First-principles data

Formula  System  Functional  Remark  Quadrupole coupling C_Q of ¹⁷O [MHz]
amorphous InGaZnO4  O atom (bonded to 2 Ga and 1 Zn; 2.85 Å from the defect) at an O vacancy holding two H (charge 0; as two H on metals; the missing O was bonded to 1 Ga and 2 Zn; nearest metals Zn at 1.5 Å, Zn at 2.7 Å, Zn at 2.8 Å, Zn at 3.5 Å and Ga at 3.5 Å)  LAK on r2SCAN geometries  such values missed their lab check; a learned potential made the glass; the structure isn't a minimum in HSE06; includes a lasting rearrangement of the glass  4.92